DFT results

chalcopyrite cadmium germanium diarsenide, silver incorporated on the cadmium sublattice (AgCd), on 1 of 10 sublattice sites; WC; theoretical gap between filled and empty levels 0.000 eV
SnPb₂STe₂ (No. 164), (11-20) surface, 4.4 Å slab; DFT-HSE06; theoretical band gap 1.68 eV
PtRhMnMg (No. 216), (110) surface, 4.3 Å slab; DFT-r2SCAN; work function 4.25 eV
Ta3W (R-3m); DFT-PBEsol; density of states within about 0.4 eV of the Fermi level 1.038 states/eV per atom
Na2LiTlCl6 (R3), neutral Na vacancy (site 1 of 2), 40-atom cell; DFT-PBEsol; theoretical widest gap near the Fermi level 2.540 eV
NiHf₂As (No. 11); OFR2; density of states within about 0.4 eV of the Fermi level 0.636 states/eV per atom
V₄KCs₃N₈ (No. 115); DFT-HSE06; theoretical band gap 1.26 eV
AgLa₃Mg₂ (No. 123), copper incorporated on the silver sublattice (CuAg), on 1 of 4 sublattice sites; DFT-PBEsol; density of states within about 0.4 eV of the Fermi level 1.028 states/eV per atom
RhIrLa₂P₂O₂ (No. 115), manganese incorporated on the rhodium sublattice (MnRh), on 1 of 4 sublattice sites; PBEsol+DMFT; largest lasting moment of a d shell in the paramagnet 0.200 μB; largest instantaneous moment of a d shell 1.876 μB
HgCd₂MgTe₄ (No. 156), (11-20) surface, 9.2 Å slab; DFT-r2SCAN; theoretical band gap 1.86 eV
Ag12InSn3 (P4/mmm), neutral Sn vacancy (site 1 of 2), 32-atom cell, from the pure elements; AM05 (remark: doubtful: it includes the strain energy of another functional's geometry); defect formation energy 1.16 eV
CuAg₄ (No. 12), neutral silver vacancy (VAg), supercell size: 30 atoms, chemical potential limit: Cu-rich; DFT-r2SCAN; defect formation energy 0.95 eV
Ti2Ru (I4/mmm), Ta substituting for Ti, 1 in 18; DFT-r2SCAN; lattice constant a 3.078 Å; lattice constant c 9.642 Å; mean distance from the doped site to its 14 nearest neighbours 2.900 Å; change in volume per atom 0.393 %
strontium nickelate (SrNiO₃) (No. 62); DFT-r2SCAN; density of states within about 0.4 eV of the Fermi level 0.915 states/eV per atom
Cr₅Mo₄ (No. 139), (110) surface, 6.3 Å slab; SevenNet-0 (machine-learned potential); surface energy 2.63 J/m²
TlSbTe2 (C2/m); DFT-PBEsol (remark: doubtful: it relaxed to a cell whose proportions differ from the given one's by over 8%); theoretical band gap 0.00 eV
In₅YLa₄ (No. 123), (110) surface, 10.8 Å slab; DFT-HSE06; work function 3.00 eV
Mg2Cd2HgS5 (P1); r2SCAN+D3(BJ); theoretical widest gap near the Fermi level 1.815 eV; theoretical gap between filled and empty levels 1.815 eV
Cr₂Ti (No. 227), manganese incorporated on the chromium sublattice (MnCr), on 1 of 16 sublattice sites; AM05; substitution energy -0.45 eV
Ru4FeGa5 (P4/mmm); DFT (LDA); net moment 0.12 μB per atom
In3GaAs4 (Pm-3m); DFT-r2SCAN (remark: doubtful: the cell and its end members may not have kept one structure); energy of mixing from InAs and GaAs in the Fm-3m structure 29.20 meV/atom
ZnHgCd₂S₄ (No. 115), phosphorus incorporated on the sulfur sublattice (PS) (next to 2 Cd and 2 Hg), on 1 of 16 sublattice sites; DFT-HSE06 (remark: doubtful: differences from other cells or methods may come from unequal k-meshes, smearings or other settings); theoretical widest gap near the Fermi level 0.988 eV; net spin moment of the cell 1 μB; largest spin moment on one atom 0.232 μB
Bi₂Ca₂Sr₂S (No. 139); DFT-r2SCAN; mean electron mass 0.27 electron masses
cadmium niobate (Cd₂Nb₂O₇) (No. 12); r2SCAN-L; median energy of the optical transitions 7.306 eV